Simulation summary

We ran r²SCAN on La8IrCu2 [C2/m] and found that its volume is 29.7 Å^3/atom.

When AgCu2PS4 [I-42m] is calculated with r²SCAN shifted to the HSE06 gap, the ordinary-ray index of refraction at a wavelength of 589 nm is 2.93 and the c-axis refractive index at 589 nm is 2.95.